[r2SCAN+rVV10] bare β-Ga2O3(010), ligand transfer O* + PCl3 → O-PCl2* + Cl*, which hands Cl to a top Ga atom (originally bonded to 3 O), 1.37 nm² cell (remark: the surface is metastable, as it has a lower form): d(Cl–Ga) of the new bond in the product = 2.26 Å, d(P–O) of the new bond in the product = 1.56 Å